Compound & Space group & Theory & d$_{NN}$(Y–N) [Å] & d$_{NN}$(Y–C) [Å] \\
\hline
Y$_{8}$C$_{3}$N & R-3m & r2SCAN+rVV10 & 2.45 & 2.46 \\